Simulation summary

Within DFT (r2SCAN), molybdenum diarsenide (space group C2/m) (C2 before optimization) is found to have a min. NN distance for Mo of 2.578 Å.